Simulation summary

r²SCAN on r²SCAN+rVV10 geometries predicts that one Kr atom in silicon (amorphous, hydrogenated, 10 at.% H, cell formula H₁₂Si₁₀₈) (guest in the most stable position of one cell, its centre 2.32 Å from the nearest atom of the empty glass, nearest guest–host pair Kr–H at 2.53 Å) (remark: not checked against measurements; a learned potential made the glass) has a solution energy (from the free gas, negative if bound) of 0.47 eV.